DFT results

At the r2SCAN+rVV10 level, C₁₀H₁₈N₂O₂ (space group No. 2) shows a distance to the next valence band of 0.07 eV.

According to r²SCAN, Ni₁₄GeAs (space group No. 123) has a states at the Fermi level per eV per atom of its element (Ni 3d) of 1.04, a states at the Fermi level per eV per atom of its element (Ge 4s) of 0.066, a states at the Fermi level per eV per atom of its element (Ge 4p) of 0.20, a states at the Fermi level per eV per atom of its element (As 4s) of 0.078 and a states at the Fermi level per eV per atom of its element (As 4p) of 0.26.